Calculated properties

Compound  Symmetry  Case  Method  Remark  Result
ordered CdS₀.₅Te₀.₅  R3m  -  r2SCAN meta-GGA  -  lattice constant a 4.393 Å; lattice constant c 86.32 Å
GePtRu₃Si₃  P4mm  (110)-oriented surface, 10.6 Å film  r2SCAN meta-GGA  doubtful  density of states within about 0.2 eV of the Fermi level 0.301 states/eV per atom